Calculated properties

[PET-MAD-S 1.6 (machine-learned potential)] Si2C (C2221): ΔE_mix vs. P43212 Si and P43212 C = -75.14 meV per atom